DFT results

Formula, Space group, System, Method, Remark, Result
VAs₂ (vanadium diarsenide), "C2/m, No. 12", holes, HSE06 + SOC, -, S at carrier concentration 1e+18 cm⁻³ and T = 900 K -29 μV K⁻¹; S at carrier concentration 1e+19 cm⁻³ and T = 900 K -28 μV K⁻¹; S at carrier concentration 1e+20 cm⁻³ and T = 900 K -18 μV K⁻¹; S at carrier concentration 1e+21 cm⁻³ and T = 900 K 68 μV K⁻¹
La₂CuAlS₅, "Cmc2₁, No. 36", electrons, r²SCAN + SOC, -, S at carrier concentration 1e+18 cm⁻³ and T = 900 K -620 μV K⁻¹; S at carrier concentration 1e+19 cm⁻³ and T = 900 K -423 μV K⁻¹; S at carrier concentration 1e+20 cm⁻³ and T = 900 K -229 μV K⁻¹; S at carrier concentration 1e+21 cm⁻³ and T = 900 K -68 μV K⁻¹
yavapaiite-type BaGe(PO₄)₂, "C2/m, No. 12", holes, HSE06 + SOC, -, S at carrier concentration 1e+18 cm⁻³ and T = 900 K 788 μV K⁻¹; S at carrier concentration 1e+19 cm⁻³ and T = 900 K 589 μV K⁻¹; S at carrier concentration 1e+20 cm⁻³ and T = 900 K 391 μV K⁻¹; S at carrier concentration 1e+21 cm⁻³ and T = 900 K 194 μV K⁻¹
AgGa5Te8, C2, electrons, HSE06 + SOC, -, S at carrier concentration 1e+18 cm⁻³ and T = 900 K -324 μV K⁻¹; S at carrier concentration 1e+19 cm⁻³ and T = 900 K -284 μV K⁻¹; S at carrier concentration 1e+20 cm⁻³ and T = 900 K -137 μV K⁻¹
BeSnSb₂, "I4̄2d, No. 122", electrons, HSE06 + SOC, -, S at carrier concentration 1e+18 cm⁻³ and T = 900 K -36 μV K⁻¹; S at carrier concentration 1e+19 cm⁻³ and T = 900 K -268 μV K⁻¹; S at carrier concentration 1e+20 cm⁻³ and T = 900 K -197 μV K⁻¹; S at carrier concentration 1e+21 cm⁻³ and T = 900 K -97 μV K⁻¹
RuGa₂, "Fddd, No. 70", holes, HSE06 + SOC, -, S at carrier concentration 1e+18 cm⁻³ and T = 900 K 272 μV K⁻¹; S at carrier concentration 1e+19 cm⁻³ and T = 900 K 261 μV K⁻¹; S at carrier concentration 1e+20 cm⁻³ and T = 900 K 139 μV K⁻¹
Li2Nb4O11, C2/m, electrons, r²SCAN + SOC, -, S at carrier concentration 1e+18 cm⁻³ and T = 900 K -705 μV K⁻¹; S at carrier concentration 1e+19 cm⁻³ and T = 900 K -506 μV K⁻¹; S at carrier concentration 1e+20 cm⁻³ and T = 900 K -308 μV K⁻¹; S at carrier concentration 1e+21 cm⁻³ and T = 900 K -106 μV K⁻¹
CaCu2Ge2, I4/mmm, holes, r²SCAN + SOC, "The undoped crystal's own electrons and holes change the coefficient by 10 μV/K or more up to 10²¹ per cm³ at 300 K, up to 10²¹ at 600 K and up to 10²¹ at 900 K, and the second set's often at heavier doping and lower temperature too. Those values hang on the overlap, and on giving electrons and holes the same relaxation time. r2SCAN can close a real gap", S at carrier concentration 1e+18 cm⁻³ and T = 900 K 5 μV K⁻¹; S at carrier concentration 1e+19 cm⁻³ and T = 900 K 5 μV K⁻¹; S at carrier concentration 1e+20 cm⁻³ and T = 900 K 5 μV K⁻¹; S at carrier concentration 1e+21 cm⁻³ and T = 900 K 4 μV K⁻¹
BaSrTiO4, I4mm, holes, r²SCAN + SOC, -, S at carrier concentration 1e+18 cm⁻³ and T = 900 K 853 μV K⁻¹; S at carrier concentration 1e+19 cm⁻³ and T = 900 K 655 μV K⁻¹; S at carrier concentration 1e+20 cm⁻³ and T = 900 K 457 μV K⁻¹; S at carrier concentration 1e+21 cm⁻³ and T = 900 K 261 μV K⁻¹
Cu₂GaBS₄, "I4̄, No. 82", holes, r²SCAN + SOC, -, S at carrier concentration 1e+18 cm⁻³ and T = 900 K 802 μV K⁻¹; S at carrier concentration 1e+19 cm⁻³ and T = 900 K 604 μV K⁻¹; S at carrier concentration 1e+20 cm⁻³ and T = 900 K 406 μV K⁻¹; S at carrier concentration 1e+21 cm⁻³ and T = 900 K 214 μV K⁻¹
Ge₈Te₇Se, "R3m, No. 160", holes, HSE06 + SOC, -, S at carrier concentration 1e+18 cm⁻³ and T = 900 K 199 μV K⁻¹; S at carrier concentration 1e+19 cm⁻³ and T = 900 K 392 μV K⁻¹; S at carrier concentration 1e+20 cm⁻³ and T = 900 K 240 μV K⁻¹; S at carrier concentration 1e+21 cm⁻³ and T = 900 K 78 μV K⁻¹
Ba2HfSe4, I4/mmm, electrons, r²SCAN + SOC, "The undoped crystal's own electrons and holes change the coefficient by 10 μV/K or more up to 10¹⁸ per cm³ at 900 K, and the second set's often at heavier doping and lower temperature too. Those values hang on the gap, and on giving electrons and holes the same relaxation time. r2SCAN usually makes a gap too narrow. HSE06 gives these bands a gap of 1.12 eV", S at carrier concentration 1e+18 cm⁻³ and T = 900 K -378 μV K⁻¹; S at carrier concentration 1e+19 cm⁻³ and T = 900 K -326 μV K⁻¹; S at carrier concentration 1e+20 cm⁻³ and T = 900 K -137 μV K⁻¹
La₂W₃O₁₂ (lanthanum(III) tungstate), "C2/c, No. 15", electrons, HSE06 + SOC, -, S at carrier concentration 1e+18 cm⁻³ and T = 900 K -709 μV K⁻¹; S at carrier concentration 1e+19 cm⁻³ and T = 900 K -511 μV K⁻¹; S at carrier concentration 1e+20 cm⁻³ and T = 900 K -314 μV K⁻¹; S at carrier concentration 1e+21 cm⁻³ and T = 900 K -124 μV K⁻¹
SrCa2As2, P-3m1, electrons, r²SCAN + SOC, -, S at carrier concentration 1e+18 cm⁻³ and T = 900 K -718 μV K⁻¹; S at carrier concentration 1e+19 cm⁻³ and T = 900 K -520 μV K⁻¹; S at carrier concentration 1e+20 cm⁻³ and T = 900 K -324 μV K⁻¹; S at carrier concentration 1e+21 cm⁻³ and T = 900 K -144 μV K⁻¹
RbNa₂BO₃, "Pmmn, No. 59", electrons, r²SCAN + SOC, -, S at carrier concentration 1e+18 cm⁻³ and T = 900 K -539 μV K⁻¹; S at carrier concentration 1e+19 cm⁻³ and T = 900 K -343 μV K⁻¹; S at carrier concentration 1e+20 cm⁻³ and T = 900 K -160 μV K⁻¹
Ba2CaB6O12, R-3, holes, HSE06 + SOC, -, S at carrier concentration 1e+18 cm⁻³ and T = 900 K 783 μV K⁻¹; S at carrier concentration 1e+19 cm⁻³ and T = 900 K 585 μV K⁻¹; S at carrier concentration 1e+20 cm⁻³ and T = 900 K 386 μV K⁻¹; S at carrier concentration 1e+21 cm⁻³ and T = 900 K 184 μV K⁻¹
PrOI (praseodymium oxyiodide), "P4/nmm, No. 129", holes, HSE06, -, S at carrier concentration 1e+18 cm⁻³ and T = 900 K 787 μV K⁻¹; S at carrier concentration 1e+19 cm⁻³ and T = 900 K 588 μV K⁻¹; S at carrier concentration 1e+20 cm⁻³ and T = 900 K 391 μV K⁻¹; S at carrier concentration 1e+21 cm⁻³ and T = 900 K 202 μV K⁻¹
Ta3SBr7, Cm, holes, HSE06 + SOC, "The holes are so heavy that they may hop rather than move in bands, which the calculation assumes", S at carrier concentration 1e+18 cm⁻³ and T = 900 K 756 μV K⁻¹; S at carrier concentration 1e+19 cm⁻³ and T = 900 K 598 μV K⁻¹; S at carrier concentration 1e+20 cm⁻³ and T = 900 K 399 μV K⁻¹; S at carrier concentration 1e+21 cm⁻³ and T = 900 K 196 μV K⁻¹
Zn₃Sb₂ (trizinc diantimonide), "C2/m, No. 12", electrons, r²SCAN + SOC, "The undoped crystal's own electrons and holes change the coefficient by 10 μV/K or more up to 10¹⁹ per cm³ at 300 K, up to 10¹⁹ at 600 K and up to 10²⁰ at 900 K, and the second set's often at heavier doping and lower temperature too. Those values hang on the overlap, and on giving electrons and holes the same relaxation time. r2SCAN can close a real gap. HSE06 gives these bands no gap", S at carrier concentration 1e+18 cm⁻³ and T = 900 K -42 μV K⁻¹; S at carrier concentration 1e+19 cm⁻³ and T = 900 K -47 μV K⁻¹; S at carrier concentration 1e+20 cm⁻³ and T = 900 K -71 μV K⁻¹; S at carrier concentration 1e+21 cm⁻³ and T = 900 K -96 μV K⁻¹
Pd(AsF₆)₂, "P1̄, No. 2", holes, HSE06 + SOC, "The holes are so heavy that they may hop rather than move in bands, which the calculation assumes", S at carrier concentration 1e+18 cm⁻³ and T = 900 K 800 μV K⁻¹; S at carrier concentration 1e+19 cm⁻³ and T = 900 K 602 μV K⁻¹; S at carrier concentration 1e+20 cm⁻³ and T = 900 K 403 μV K⁻¹; S at carrier concentration 1e+21 cm⁻³ and T = 900 K 197 μV K⁻¹
monoclinic BaBiO3, C2/m, holes, r²SCAN + SOC, "The undoped crystal's own electrons and holes change the coefficient by 10 μV/K or more up to 10¹⁸ per cm³ at 300 K, up to 10²⁰ at 600 K and up to 10²⁰ at 900 K, and the second set's often at heavier doping and lower temperature too. Those values, of which some even have their sign reversed, hang on the gap, and on giving electrons and holes the same relaxation time. r2SCAN usually makes a gap too narrow. HSE06 gives these bands a gap of 0.59 eV", S at carrier concentration 1e+18 cm⁻³ and T = 900 K -54 μV K⁻¹; S at carrier concentration 1e+19 cm⁻³ and T = 900 K -22 μV K⁻¹; S at carrier concentration 1e+20 cm⁻³ and T = 900 K 204 μV K⁻¹; S at carrier concentration 1e+21 cm⁻³ and T = 900 K 133 μV K⁻¹
PtGeSe3, C2/m, electrons, HSE06 + SOC, -, S at carrier concentration 1e+18 cm⁻³ and T = 900 K -530 μV K⁻¹; S at carrier concentration 1e+19 cm⁻³ and T = 900 K -335 μV K⁻¹; S at carrier concentration 1e+20 cm⁻³ and T = 900 K -171 μV K⁻¹; S at carrier concentration 1e+21 cm⁻³ and T = 900 K -95 μV K⁻¹
Sr₂LaSbO₆, "P2₁/c, No. 14", holes, r²SCAN + SOC, -, S at carrier concentration 1e+18 cm⁻³ and T = 900 K 844 μV K⁻¹; S at carrier concentration 1e+19 cm⁻³ and T = 900 K 646 μV K⁻¹; S at carrier concentration 1e+20 cm⁻³ and T = 900 K 448 μV K⁻¹; S at carrier concentration 1e+21 cm⁻³ and T = 900 K 252 μV K⁻¹
Li₂PtO₃ (lithium platinate), "C2/m, No. 12", electrons, r²SCAN + SOC, -, S at carrier concentration 1e+18 cm⁻³ and T = 900 K -775 μV K⁻¹; S at carrier concentration 1e+19 cm⁻³ and T = 900 K -577 μV K⁻¹; S at carrier concentration 1e+20 cm⁻³ and T = 900 K -380 μV K⁻¹; S at carrier concentration 1e+21 cm⁻³ and T = 900 K -197 μV K⁻¹
CaZn2N2, P-3m1, holes, r²SCAN + SOC, -, S at carrier concentration 1e+18 cm⁻³ and T = 900 K 693 μV K⁻¹; S at carrier concentration 1e+19 cm⁻³ and T = 900 K 504 μV K⁻¹; S at carrier concentration 1e+20 cm⁻³ and T = 900 K 310 μV K⁻¹; S at carrier concentration 1e+21 cm⁻³ and T = 900 K 148 μV K⁻¹
Ca₂InVO₆, "P2₁/c, No. 14", holes, HSE06 + SOC, -, S at carrier concentration 1e+18 cm⁻³ and T = 900 K 878 μV K⁻¹; S at carrier concentration 1e+19 cm⁻³ and T = 900 K 680 μV K⁻¹; S at carrier concentration 1e+20 cm⁻³ and T = 900 K 481 μV K⁻¹; S at carrier concentration 1e+21 cm⁻³ and T = 900 K 284 μV K⁻¹
BaGaSnH, "P3m1, No. 156", electrons, r²SCAN + SOC, "The undoped crystal's own electrons and holes change the coefficient by 10 μV/K or more up to 10¹⁸ per cm³ at 900 K, and the second set's often at heavier doping and lower temperature too. Those values hang on the gap, and on giving electrons and holes the same relaxation time. r2SCAN usually makes a gap too narrow. HSE06 gives these bands a gap of 0.69 eV", S at carrier concentration 1e+18 cm⁻³ and T = 900 K -292 μV K⁻¹; S at carrier concentration 1e+19 cm⁻³ and T = 900 K -362 μV K⁻¹; S at carrier concentration 1e+20 cm⁻³ and T = 900 K -228 μV K⁻¹; S at carrier concentration 1e+21 cm⁻³ and T = 900 K -97 μV K⁻¹
Ca₂VN₃, "C2/c, No. 15", holes, r²SCAN + SOC, -, S at carrier concentration 1e+18 cm⁻³ and T = 900 K 769 μV K⁻¹; S at carrier concentration 1e+19 cm⁻³ and T = 900 K 571 μV K⁻¹; S at carrier concentration 1e+20 cm⁻³ and T = 900 K 373 μV K⁻¹; S at carrier concentration 1e+21 cm⁻³ and T = 900 K 179 μV K⁻¹
CdSnAsP, "I2₁2₁2₁, No. 24", electrons, r²SCAN + SOC, "The undoped crystal's own electrons and holes change the coefficient by 10 μV/K or more up to 10¹⁸ per cm³ at 900 K, and the second set's often at heavier doping and lower temperature too. Those values hang on the gap, and on giving electrons and holes the same relaxation time. r2SCAN usually makes a gap too narrow. HSE06 gives these bands a gap of 0.75 eV", S at carrier concentration 1e+18 cm⁻³ and T = 900 K -187 μV K⁻¹; S at carrier concentration 1e+19 cm⁻³ and T = 900 K -121 μV K⁻¹
IrSiTe, "P2₁/c, No. 14", holes, HSE06 + SOC, -, S at carrier concentration 1e+18 cm⁻³ and T = 900 K 724 μV K⁻¹; S at carrier concentration 1e+19 cm⁻³ and T = 900 K 526 μV K⁻¹; S at carrier concentration 1e+20 cm⁻³ and T = 900 K 331 μV K⁻¹; S at carrier concentration 1e+21 cm⁻³ and T = 900 K 152 μV K⁻¹
α-GeSe, Pnma, holes, HSE06 + SOC, -, S at carrier concentration 1e+18 cm⁻³ and T = 900 K 698 μV K⁻¹; S at carrier concentration 1e+19 cm⁻³ and T = 900 K 507 μV K⁻¹; S at carrier concentration 1e+20 cm⁻³ and T = 900 K 312 μV K⁻¹; S at carrier concentration 1e+21 cm⁻³ and T = 900 K 132 μV K⁻¹
CuGeON, "Pmc2₁, No. 26", holes, r²SCAN + SOC, "The undoped crystal's own electrons and holes change the coefficient by 10 μV/K or more up to 10¹⁸ per cm³ at 900 K, and the second set's often at heavier doping and lower temperature too. Those values hang on the gap, and on giving electrons and holes the same relaxation time. r2SCAN usually makes a gap too narrow. HSE06 gives these bands a gap of 2.30 eV", S at carrier concentration 1e+18 cm⁻³ and T = 900 K 675 μV K⁻¹; S at carrier concentration 1e+19 cm⁻³ and T = 900 K 500 μV K⁻¹; S at carrier concentration 1e+20 cm⁻³ and T = 900 K 303 μV K⁻¹; S at carrier concentration 1e+21 cm⁻³ and T = 900 K 122 μV K⁻¹